{"compound": "single Au adatom on clean Si(100)-p(2×2) with buckled dimers", "system": "no reaction with the surface", "method": "r²SCAN+rVV10", "remark": "this method missed its lab check; may include a change of the surface itself", "binding energy relative to the free atom (positive = bound) [eV]": 3.75}